## clean Mo(110), surface Mo atom (bonded to 10 Mo, and to Al of the adsorbate; 0.1 Å above the adsorbate-free surface's top heavy atom; one of 2 alike) beside intact adsorbed AlMe2Cl, surface coverage 0.89 nm⁻²
RPBE ΔSCF on r2SCAN+rVV10 geometries results
remark: its lab check passed, but had no case like this; at best metastable, as a reacted form is lower
EB(Mo 3d5/2) (EF = 0, calibrated to one experimental line): 227.74 eV
EB(Mo 3d5/2) − EB(substrate Mo 3d5/2): -0.15 eV